Compound & Space group & System & Theory & Result \\
\hline
ReS₄Sn & Cm & - & optB88-vdW & density of states within about 0.2 eV of the Fermi level 0.220 states/eV per atom \\
Cl₃PSr₃ & Pm3̄m & - & TPSSh & calculated smallest direct gap 2.359 eV \\
Ag₂AsCs₄P & Amm2 & - & PET-MAD-S 1.6 (machine-learned potential) & formation energy -0.45 eV per atom \\
CdZn3S3Se & Pmm2 & - & PBEsol+D3(BJ)-ATM & transverse speed of sound in a polycrystal 2.374 km/s; elastic Debye temperature 288.8 K \\
Al₃As₅BGa & R3m & +1.5% equibiaxial strain in (0001) & DFT-HSE06 & volume 21.6 Å³ per atom \\
indium niobate & Pnc2 & - & DFT-r2SCAN & longest distance from O to its first shell of neighbours 2.199 Å \\
FeIn & P6/mmm & - & PBEsol+SOC & density of states within about 0.2 eV of the Fermi level 0.797 states/eV per atom; largest spin moment on one atom 2.150 μB; largest orbital moment on one atom, in size 0.071 μB \\
CoNbSi & F4̄3m & - & PET-OMat-S (machine-learned potential) & formation energy -0.60 eV per atom \\